DFT results

r²SCAN+rVV10 predicts that AlRuFeTa in F$\bar{4}$3m has a ΔE$_f$ of -0.53 eV/atom.